Calculated properties

At the HSE06 on r²SCAN geometries level, a Zn atom (bonded to 5 O at 2.00 to 2.27 Å) (the lower in coupling of 2 such) in amorphous InGaZnO4 of low density (5.24 g/cm³) (defect-free, quenched sample 6) (remark: such values missed their lab check; a learned potential made the glass) shows a ⁶⁷Zn quadrupole coupling constant (C_Q) of -10.8 MHz.

At the LAK on r²SCAN geometries level, a Zn atom (bonded to 4 O; 3.87 Å from the defect) at interstitial H (charge -1; as H on metal; nearest metals Zn at 1.7 Å, In at 2.0 Å, Ga at 2.5 Å, Zn at 3.0 Å and In at 3.1 Å) in amorphous phase of In-Ga-Zn-O with 4:2:3 cation stoichiometry (remark: such values missed their lab check; a learned potential made the glass; usually not the lowest form at this charge; includes a lasting rearrangement of the glass) shows a ⁶⁷Zn quadrupole coupling constant (C_Q) of 22.4 MHz.

At the r2SCAN level, a Zn atom (bonded to 5 O; 3.92 Å from the defect) at an O vacancy holding one H (charge +1; as H on metal; the missing O was bonded to 2 In, 1 Ga and 1 Zn; nearest metals Ga at 1.7 Å, In at 2.1 Å, In at 2.6 Å, Zn at 2.6 Å and Ga at 3.7 Å) in amorphous phase of In-Ga-Zn-O with 1:3:2 cation stoichiometry (remark: such values missed their lab check; a learned potential made the glass) shows a ⁶⁷Zn quadrupole coupling constant (C_Q) of 11.1 MHz and an asymmetry parameter of the nuclear quadrupole interaction of 0.64.

At the HSE06 on r²SCAN geometries level, a Zn atom (bonded to 4 O at 1.95 to 2.02 Å) in amorphous In-Ga-Zn oxide (In:Ga:Zn = 1:1:4) (defect-free, quenched sample 3) (remark: such values missed their lab check; a learned potential made the glass) shows a ⁶⁷Zn quadrupole coupling constant (C_Q) of 16.5 MHz.

According to LAK on r²SCAN geometries, a Zn atom (bonded to 4 O; 3.34 Å from the defect) at an O vacancy (charge +2; the missing O was bonded to 1 In and 2 Ga; nearest metals In at 2.0 Å, Ga at 2.6 Å, Ga at 2.7 Å, Zn at 3.1 Å and Zn at 3.3 Å) in amorphous In-Ga-Zn oxide (In:Ga:Zn = 2:1:1) (remark: such values missed their lab check; a learned potential made the glass) has a ⁶⁷Zn quadrupole coupling constant (C_Q) of -33.4 MHz.

According to HSE06 on r²SCAN geometries, a Zn atom (bonded to 4 O; 3.92 Å from the defect) at an O vacancy (charge +2; the missing O was bonded to 4 In; nearest metals In at 2.4 Å, In at 2.6 Å, In at 2.6 Å, In at 2.7 Å and Ga at 3.8 Å) in amorphous phase of In-Ga-Zn-O with 3:2:1 cation stoichiometry (remark: such values missed their lab check; a learned potential made the glass) has a ⁶⁷Zn quadrupole coupling constant (C_Q) of 17.7 MHz.

At the r2SCAN level, a Zn atom (bonded to 5 O; 3.69 Å from the defect) at interstitial H (charge -1; as H on metal; nearest metals Zn at 1.8 Å, In at 1.8 Å, In at 2.8 Å, Ga at 2.9 Å and In at 3.0 Å) in amorphous phase of In-Ga-Zn-O with 4:1:1 cation stoichiometry (remark: such values missed their lab check; a learned potential made the glass; usually not the lowest form at this charge) shows a ⁶⁷Zn quadrupole coupling constant (C_Q) of 32.8 MHz and an asymmetry parameter of the nuclear quadrupole interaction of 0.32.

According to LAK on r²SCAN geometries, a Zn atom (bonded to 5 O; to 4 O without the defect; 2.92 Å from the defect) at interstitial H (charge +1; as a hydroxyl; nearest metals Zn at 2.5 Å, Zn at 2.6 Å, Zn at 2.6 Å, Zn at 2.9 Å and Zn at 3.0 Å) in amorphous In-Ga-Zn oxide (In:Ga:Zn = 1:1:2) (remark: such values missed their lab check; a learned potential made the glass; includes a lasting rearrangement of the glass) has a ⁶⁷Zn quadrupole coupling constant (C_Q) of -19.4 MHz.

At the r2SCAN level, a Zn atom (bonded to 4 O; 2.58 Å from the defect) at an O vacancy (charge +2; the missing O was bonded to 1 In and 2 Zn; nearest metals In at 2.3 Å, Zn at 2.6 Å, Zn at 2.9 Å, Zn at 2.9 Å and Zn at 3.1 Å) in amorphous phase of In-Ga-Zn-O with 1:3:6 cation stoichiometry (remark: such values missed their lab check; a learned potential made the glass) shows a ⁶⁷Zn quadrupole coupling constant (C_Q) of 36.4 MHz and an asymmetry parameter of the nuclear quadrupole interaction of 0.54.

According to HSE06 on r²SCAN geometries, a Zn atom (bonded to 4 O; 3.98 Å from the defect) at an O vacancy (charge 0; the missing O was bonded to 4 In; nearest metals In at 1.7 Å, In at 2.2 Å, In at 2.3 Å, In at 2.6 Å and Zn at 3.1 Å) in a-In-Zn-O (cation ratio In:Zn = 1:1) (remark: such values missed their lab check; a learned potential made the glass; includes a lasting rearrangement of the glass) has a ⁶⁷Zn quadrupole coupling constant (C_Q) of 19.1 MHz.

According to r2SCAN, a Zn atom (bonded to 4 O; 3.91 Å from the defect) at interstitial H (charge +1; as a hydroxyl; nearest metals Zn at 2.4 Å, Zn at 2.5 Å, Zn at 2.6 Å, In at 2.7 Å and Zn at 2.8 Å) in a-In-Zn-O (cation ratio In:Zn = 1:3) (remark: such values missed their lab check; a learned potential made the glass; includes a lasting rearrangement of the glass) has a ⁶⁷Zn quadrupole coupling constant (C_Q) of 28.7 MHz and an asymmetry parameter of the nuclear quadrupole interaction of 0.38.

According to r2SCAN, a Zn atom (bonded to 4 O; 4.00 Å from the defect) at an O vacancy (charge 0; the missing O was bonded to 1 Ga and 3 Zn; nearest metals Zn at 1.3 Å, Zn at 1.6 Å, Zn at 1.8 Å, Ga at 2.3 Å and Zn at 3.3 Å) in a-Ga-Zn-O (cation ratio Ga:Zn = 1:5) (remark: such values missed their lab check; a learned potential made the glass) has a ⁶⁷Zn quadrupole coupling constant (C_Q) of -26.2 MHz and an asymmetry parameter of the nuclear quadrupole interaction of 0.51.

At the r2SCAN level, a Zn atom (bonded to 3 O and 1 H; to 4 O without the defect; 1.71 Å from the defect) at an O vacancy holding one H (charge +1; as H on metal; the missing O was bonded to 2 Ga and 2 Zn; nearest metals Zn at 1.8 Å, Zn at 2.0 Å, Ga at 2.5 Å, Zn at 3.0 Å and Ga at 3.0 Å) in a-Ga-Zn-O (cation ratio Ga:Zn = 1:1) (remark: such values missed their lab check; a learned potential made the glass) shows a ⁶⁷Zn quadrupole coupling constant (C_Q) of -13.7 MHz and an asymmetry parameter of the nuclear quadrupole interaction of 0.46.

At the r2SCAN level, a Zn atom (bonded to 4 O; 2.55 Å from the defect) at interstitial H (charge +1; as a hydroxyl; nearest metals Zn at 2.4 Å, Zn at 2.6 Å, In at 2.7 Å, In at 2.9 Å and Zn at 3.0 Å) in amorphous In-Ga-Zn oxide (In:Ga:Zn = 5:1:6) (remark: such values missed their lab check; a learned potential made the glass) shows a ⁶⁷Zn quadrupole coupling constant (C_Q) of -24.5 MHz and an asymmetry parameter of the nuclear quadrupole interaction of 0.70.

According to r2SCAN, a Zn atom (bonded to 4 O; 3.30 Å from the defect) at an O vacancy holding two H (charge 0; as two H on metals; the missing O was bonded to 2 In and 1 Ga; nearest metals Ga at 1.8 Å, In at 2.1 Å, In at 2.4 Å, Ga at 3.4 Å and Zn at 3.5 Å) in amorphous phase of In-Ga-Zn-O with 3:1:2 cation stoichiometry (remark: such values missed their lab check; a learned potential made the glass) has a ⁶⁷Zn quadrupole coupling constant (C_Q) of 12.9 MHz and an asymmetry parameter of the nuclear quadrupole interaction of 0.76.